| compound | space group | system | method | remark | defect–dislocation interaction energy at defect charge q = -1, with attraction counted as positive [eV] | defect–dislocation interaction energy at defect charge q = 0, with attraction counted as positive [eV] |
|---|---|---|---|---|---|---|
| Si | Fd-3m | Si-site Fe impurity at the 30-degree Shockley partial dislocation, Burgers vector 1/6⟨112⟩, line along ⟨110⟩, glide plane (111), core structure: glide set, with its core atoms paired along the line, one defect per 15.4 Å of line | HSE06 on r²SCAN geometries | the same calculation in r2SCAN missed its lab check | 0.85 | 0.93 |